Simulation summary

HSE06 gives the (101) surface of Al5Sc4Mg (space group P4/mmm) (film 6.2 angstroms in thickness) an electronic density of states near the Fermi level (within about 0.2 eV) of 0.561 states/eV per atom. r2SCAN gives a film, in (010) orientation, of Mn2GeO4 (roughly 14 Å in thickness, outermost Mn sites occupied by Zn) a net magnetic moment μ of 0.95 μ_B/atom.